{"compound": "AgAu2Zr5Hf", "space_group": "#42", "system": "(001) plane strained biaxially by +4.5%", "method": "r²SCAN", "longest Ag bond length in the first coordination shell [Å]": 3.345, "ε_zz (z normal to the (001) plane) [%]": -6.155}
{"compound": "AuAgS", "space_group": "#63", "system": "(001) plane strained biaxially by -0.75%", "method": "PBEsol", "longest Ag bond length in the first coordination shell [Å]": 2.423}
{"compound": "silver(III) oxide", "space_group": "#43", "system": "under uniaxial strain of +2.4% in the [001] direction", "method": "PBE", "longest Ag bond length in the first coordination shell [Å]": 2.074, "average strain perpendicular to the loading direction [%]": -0.628}
{"compound": "SnZnAg6", "space_group": "#25", "system": "(100) plane strained biaxially by +1.2%", "method": "PBEsol", "longest Ag bond length in the first coordination shell [Å]": 3.068, "ε_zz (z normal to the (100) plane) [%]": -1.184}
{"compound": "AgLiF4", "space_group": "#14", "system": "under uniaxial strain of +3% in the [100] direction", "method": "PBEsol", "longest Ag bond length in the first coordination shell [Å]": 1.931, "average strain perpendicular to the loading direction [%]": -0.954}
{"compound": "CdCuAg", "space_group": "#74", "system": "under uniaxial strain of +1.5% in the [001] direction", "method": "PBEsol", "longest Ag bond length in the first coordination shell [Å]": 3.094, "average strain perpendicular to the loading direction [%]": -0.623}
{"compound": "Sn2Ni2Cu3Ag", "space_group": "#25", "system": "under uniaxial strain of +1.5% in the [100] direction", "method": "r²SCAN", "longest Ag bond length in the first coordination shell [Å]": 2.869, "average strain perpendicular to the loading direction [%]": -0.592}
{"compound": "AgInAsCl", "space_group": "I212121", "system": "-1% biaxial strain in the (001) plane", "method": "PBE", "longest Ag bond length in the first coordination shell [Å]": 2.536, "ε_zz (z normal to the (001) plane) [%]": 0.967}